{"compound": "clean α-Al2O3(0001) surface", "system": "Cl atom (in Cl4Nb; bonded to Nb, and to Al of the surface; one of 2 alike) of reacted NbCl5 (split into Cl4Nb (on Al and O) and Cl (on Al)), coverage 0.73 per nm²", "method": "r²SCAN on r²SCAN+rVV10 geometries", "remark": "other products may be lower", "Bader charge of Cl (ground state) [e]": -0.72, "Bader charge of Cl (with the core hole, counting its charge) [e]": 0.00, "adsorbate's gain of Bader electrons with the core hole (which overstates the charge transfer)": 0.22, "range of the initial-state Cl 2p3/2 shifts over the like atoms (highest less lowest) [eV]": 0.20}
{"compound": "bare Si(100), with buckled dimers (p(2×2))", "system": "Cl atom (in Cl5Si2; bonded to Si; Cl-Si 2.09 Å) of reacted Si2Cl6 (split into Cl5Si2 (on Si) and Cl (on Si)), coverage 0.85 per nm²", "method": "r²SCAN on r²SCAN+rVV10 geometries", "remark": "other products may be lower", "Bader charge of Cl (ground state) [e]": -0.73, "Bader charge of Cl (with the core hole, counting its charge) [e]": -0.04, "adsorbate's gain of Bader electrons with the core hole (which overstates the charge transfer)": 0.26}
{"compound": "α-cristobalite SiO2(101) with 4.9 Q³ silanols/nm²", "system": "Cl atom (in Cl3HHfInO2; bonded to Hf; accepting 2 H bonds from O) of the adsorbed product of the step In-O-H* + HfCl4 → In-O-HfCl3* + HCl (earlier: InMe3 binds at O-H and loses Me as CH4, then H2O replaces the grafted group's Me with OH, releasing CH4 (twice)), coverage 0.61 per nm²", "method": "r²SCAN on r²SCAN+rVV10 geometries", "remark": "the product may have lower forms", "Bader charge of Cl (ground state) [e]": -0.69, "Bader charge of Cl (with the core hole, counting its charge) [e]": 0.05, "adsorbate's gain of Bader electrons with the core hole (which overstates the charge transfer)": 0.13}
{"compound": "(2×2)-O/Ru(0001) (0.25 ML, hcp hollow)", "system": "Cl atom (bonded to Zr, and to 2 Ru of the surface) of intact adsorbed ZrCl4, coverage 0.99 per nm²", "method": "r²SCAN on r²SCAN+rVV10 geometries", "Bader charge of Cl (ground state) [e]": -0.58, "Bader charge of Cl (with the core hole, counting its charge) [e]": -0.04, "adsorbate's gain of Bader electrons with the core hole (which overstates the charge transfer)": 0.58}